DFT results

Compound	Symmetry	Theory	Static dielectric constant ε_0
K4Si3B3O12Cl	P-43n, cubic	r2SCAN+rVV10	4.9
CsNaLi3Cl5	Pm	DFT (PBEsol)	6.7
Sr2ScAsO6	I4/m, tetragonal	DFT (PBEsol)	24.4
calcite-type CdCO3	-	r2SCAN meta-GGA	9.8
Nd2Ti2O5S2	I4/mmm	r2SCAN meta-GGA	87.2
orthorhombic Y2TiO5	Pnma, orthorhombic	HSE06 hybrid DFT	14.4
CaAl2S4	I-4	r2SCAN meta-GGA	9.2
NaInTe2	R-3m, rhombohedral	r2SCAN+rVV10	19.8
Rb2LiAlF6	Fm-3m	DFT (PBEsol)	10.9
KLiF2	Pbca	r2SCAN+rVV10	6.6
K2W2O7	P21/c, monoclinic	r2SCAN meta-GGA	16.8
tetragonal BiOCl	P4/nmm, tetragonal	r2SCAN+D4	45.1
orthorhombic TlF	Pbcm, orthorhombic	r2SCAN+rVV10	20.1
thortveitite (Sc2Si2O7)	C2/m	r2SCAN meta-GGA	9.8
SrCd2Sb2	P-3m1	r2SCAN+rVV10	20.3
InSbSe3	R3m	r2SCAN meta-GGA	66.3
CsAgBr2	Cmcm, orthorhombic	r2SCAN meta-GGA	9.0
Li2BeH4	I-4, tetragonal	r2SCAN meta-GGA	5.7
Bi2CdS4	Fd-3m, cubic	DFT (PBEsol)	23.9
LiPb2InSe4	C2/m, monoclinic	r2SCAN+rVV10	46.1
Rb3TlF6	P21/c	r2SCAN meta-GGA	7.2
TlPbSCl	P-1, triclinic	r2SCAN+rVV10	29.5
Li2SeO4·H2O	P1, triclinic	r2SCAN meta-GGA	5.9
In3Sn4P3S4	P1, triclinic	r2SCAN meta-GGA	23.6